[PBEsol] MnP-type PtSi, (100)-oriented surface, t_film = 5.6 Å: mean NN distance = 2.368 Å, film thickness (nucleus to nucleus) = 4.523 Å, closest atom–atom distance = 2.354 Å
[PBEsol] ZnFeTe₂ in P-3m1, (11-20)-oriented surface, t_film = 10.4 Å (remark: doubtful): mean NN distance = 2.533 Å, film thickness (nucleus to nucleus) = 8.581 Å, closest atom–atom distance = 2.458 Å
[PBE] CdSnCl₆, neutral chlorine-on-tin antisite defect (Cl_Sn) in a sheet, 32-site supercell: ionisation energy = 7.49 eV
[rev-vdW-DF2] Sn2S3Te in P3m1 (remark: doubtful): average DOS within approximately ±0.4 eV of the Fermi level = 0.295 states/eV per atom